Computed values

crystal, space group, system, theory, remark, shortest distance between two atoms [Å]
Ni₃CuSn₃, "Cm, monoclinic", -, r²SCAN, -, 2.440
LaCO, "C2/m, monoclinic", -, r²SCAN, -, 1.252
YSc₂Hf₃N₆, "C2/m, monoclinic", -, r²SCAN, -, 2.204
W₂MoSiC₄, "P3m1, trigonal", "(11-20) surface, d_slab = 6.2 Å", r²SCAN, -, 1.800
Pt₂AuAg₈, "C2/m, monoclinic", -, r²SCAN, -, 2.809
GaAl₂AsSb₂, "Cm, monoclinic", -, HSE06, -, 2.467
PtPdTe₂Se₂, "Pc, monoclinic", -, r²SCAN, -, 2.575
V8AlGe2, C2/m, -, PBEsol, -, 2.447
CaMgAuAl, C2/m, -, r²SCAN, -, 2.615
Cu₂HfS₃, "P2₁/m, monoclinic", -, r²SCAN, -, 2.237
K₂Li₂ThS₄, "C2/m, monoclinic", -, HSE06, -, 2.441
TaNb₃Ti₂C₆, "C2/m, monoclinic", -, r²SCAN, -, 2.162
AgBi2S3Cl, P21/m, -, PBEsol, -, 2.601
HfZr5C4, C2/m, -, r²SCAN, -, 2.245
Mg₅HfAu₆, "C2/m, monoclinic", -, r²SCAN, -, 2.826
Ti2Cr2C3, C2/m, "(001) surface, 9.6 Å film", r²SCAN, "doubtful: the cells may be in different spin or electronic states, so their differences needn't come from the stated change", 1.909
Sr₃Au₂Sn₂, "C2/m, monoclinic", -, r²SCAN, -, 2.824
RbSb₂, "C2/m, monoclinic", -, PBEsol, -, 2.835
HfZr₃S₆, "C2/m, monoclinic", -, r²SCAN, -, 2.527
FrCdI₃, "C2/m, monoclinic", -, HSE06, -, 2.754
Ba₂BiNbO₆, "C2/m, monoclinic", -, HSE06, -, 1.989
La₂I₅, "P2₁/m, monoclinic", -, r²SCAN, -, 3.218
Ag₂SbF₈, "C2/m, monoclinic", -, r²SCAN, -, 1.896
InGaNAs, "Cm, monoclinic", -, r²SCAN, -, 2.045
Ba2Ir2BGe2, C2/m, -, r²SCAN, -, 1.942
Hf₂CuGe, "P2₁/m, monoclinic", -, r²SCAN, -, 2.425
TiNiAl₆, "C2/m, monoclinic", -, PBEsol, -, 2.556
Sn5SSe4, C2/m, -, r²SCAN, -, 2.935
Pb₅CdS₆, "C2/m, monoclinic", -, HSE06, -, 2.751
Ga₂Al₂NP₃, "Cm, monoclinic", -, HSE06, -, 1.938
Y₄CTe₂, "C2/m, monoclinic", -, r²SCAN, -, 2.444
Ce₄N₂Se₃, "C2/c, monoclinic", -, PBEsol, -, 2.281